DFT results

The (100) surface of TiSiO$_{4}$ in Cmmm (15.7 Å thick film) was studied in PBEsol, where its valence band maximum below the vacuum level equals 7.50 eV. Within PBEsol, a 2D sheet of Mo$_{3}$S$_{4}$SeTe in Cm (1-layer slab) (remark: doubtful) is found to have a valence band maximum below the vacuum level of 5.35 eV.